aq. reaction producing Si(OH)$_4$ + Si$_2$H$_6$ from H$_2$O + Si(OH)$_3$(SiH$_2$SiH$_3$), purely implicit solvation in pure water, undissociated molecules at 1 M by ωB97M-V/C-PCM//B3LYP-D4 (remark: checked against only a few measurements) → Gibbs free energy change for the reaction at 25 °C -130.4 kJ/mol
amorphous InGaZnO4, O atom (bonded to 2 In and 1 Zn; 2.73 Å from the defect) at an O vacancy holding one H (charge -1; as H on metal; the missing O was bonded to 1 Ga and 3 Zn; nearest metals Zn at 1.6 Å, Zn at 1.8 Å, Ga at 1.9 Å, Zn at 2.0 Å and In at 3.4 Å) by r²SCAN (remark: such values missed their lab check; a learned potential made the glass; metals trap two of the electrons, and in HSE06 such forms are almost never as stable as charge +1) → ¹⁷O quadrupole coupling constant (C_Q) 5.10 MHz, quadrupole asymmetry parameter η 0.50
[Ru(C$_3$H$_2$O$_4$)$_2$(H$_2$O)$_2$]2- in aqueous media, octahedral, singlet, ligand bound by 4 carboxyl O; ligand, in any protonation state: malonate by B3LYP-D4/C-PCM with 12 explicit outer waters → mean ruthenium–carboxyl oxygen bond length 2.091 Å, mean Ru–O(aqua) distance 2.164 Å, number of H-bonds donated by the solute to the outer waters 3, number of H-bonds accepted by the solute from the outer waters 10
HfZrO4 in P21, Rh on Zr's site, an ordered alloy by DD-RSH-CAM → nearest-neighbour Rh–O distance, charge state +3 1.91 Å, off-centre displacement of the Rh atom at charge +3 0.19 Å, nearest-neighbour Rh–O distance, charge state +2 1.84 Å, off-centre displacement of the Rh atom at charge +2 0.38 Å, nearest-neighbour Rh–O distance, charge state +1 1.88 Å, off-centre displacement of the Rh atom at charge +1 0.34 Å
nitrogen-vacancy–fluorine complex near the interface of Al$_2$O$_3$-capped Al$_{0.25}$Ga$_{0.75}$N(0001), d = 1.5 Å into Al$_{0.25}$Ga$_{0.75}$N, interface 1: Ga-polar Al$_{0.25}$Ga$_{0.75}$N(0001)/Al$_2$O$_3$ by r²SCAN (remark: one site in one model; shallow levels aren't counted) → stable charge state q at E$_F$ = E$_V$ (Al$_{0.25}$Ga$_{0.75}$N) 2 e, stable defect charge state at E$_F$ = E$_C$ of Al$_{0.25}$Ga$_{0.75}$N 0.00 e
fully strained Al$_{0.25}$Ga$_{0.75}$N on (0001) GaN, Ga atom (bonded to 3 N at 1.96 to 2.06 Å and 1 Ga at 2.76 Å; 2.3 Å from the defect's centre; 0.9 Å into the GaN from the interface at the Ga face (0001) of GaN) at an N vacancy with added F (charge 0; 2.2 Å into the GaN from the interface at the Ga face (0001) of GaN) in a stack by r2SCAN ΔSCF on HSE06 geometries (remark: atoms' shifts narrowly missed their lab check; one small model of the interface; the alloy is an ordered stand-in) → change in the same atom's Ga 2p binding energy on introducing the defect -0.33 eV
OH-terminated 4H-SiC(0001), one OH per outermost Si atom, ordered monolayer of the aminosilane C15H36N2Si (O-H* + R-SiMe2(NMe2) → O-SiMe2R* + HNMe2, R = 11-aminoundecyl), 3.05 × 10¹⁴ molecules/cm², 1 per cell by BEEF-vdW on rev-vdW-DF2 geometries (remark: this kind of calculation missed its lab check; on the hexagonally stacked one of this polytype's two terraces; such changes were mostly too negative; the uncoated slab has two close forms, which differ in work function) → change in work function after coating, taken as the vacuum-level step with band bending neglected -0.55 eV
otherwise clean AlAs(110), reaction Ga(C2H5)2* → GaC2H5* + H* + C2H4(g) (β-hydride elimination; the group's β H atom goes to a surface Al atom that is three or more bonds from its site) at two bonded surface atoms (Al-H and As-Ga(C2H5)2), 1.36 nm² cell by ωB97M-V//r2SCAN+rVV10 (remark: not checked against measurements) → activation barrier 1.54 eV, reverse barrier from the adsorbed products 0.74 eV, energetic span δE, max(E$_j$ − E$_i$) with state j after state i, desorption included 1.54 eV
interstitial H in amorphous In-Mg oxide (In:Mg = 5:1), 17 sampled sites that can trap electrons, Fermi level at the conduction band minimum by HSE06 (relaxed in HSE06) (remark: a learned potential made the glass; not checked against measurements) → fraction of sites with thermodynamically stable charge state +1 100 %
ZnSe, phosphorus substituting for selenium (PSe), charge -1, Td symmetry, local vibrational mode: the only one, 3-fold degenerate by PBEsol at r2SCAN's lattice → harmonic mode frequency ω (64-site supercell, Brillouin zone sampled at one point) 362 cm-1
glassy SiO_x at x = 1.75 (Si$_{40}$O$_{70}$ structural model), reaction Si-Si + NH3 → Si-NH2 + H-Si of one molecule with one Si-Si bond, scission of a representative 2.32 Å Si–Si bond, attacked end attached to 3 O and 1 Si, leaving end to 2 O and 2 Si at 106°, 106° and 117° relative to the scissile bond by transition-state theory on r2SCAN+rVV10 (remark: not checked against measurements; the glass is a bond-switching model; other bonds change too; may be several orders of magnitude too high; the search may have missed a lower form; no tunnelling or back reaction) → lg r at 25 °C (reaction frequency r per bond in s⁻¹, gas uptake equilibrated at 1 bar) -43.5
Mo$_2$C in Pbcn, zirconium diffusion via vacancies, on the Mo site, paired with a V_Mo, axes a < c < b by r²SCAN (remark: not checked against measurements; activation energies built on it missed their lab check) → E$_m$ in the (010) plane 2.60 eV, upper-bound activation energy for migration in three dimensions 2.67 eV, E$_{saddle}$,max (solute hops) − E$_{min}$ (solute–vacancy pair) 1.63 eV